## amorphous InGaZnO4 quenched at 270 K/ps, O atom (bonded to 2 In and 1 Ga; 2.89 Å from the defect) at interstitial H (charge -1; as a hydroxyl; nearest metals Zn at 2.5 Å, Ga at 2.6 Å, Zn at 2.6 Å, Ga at 2.8 Å and In at 2.8 Å)
DFT (r2SCAN) results
remark: such values missed their lab check; a learned potential made the glass; it may ionize in a larger cell; metals trap two of the electrons, and in HSE06 such forms are almost never as stable as charge +1
¹⁷O C_Q: 3.75 MHz
quadrupolar asymmetry: 0.23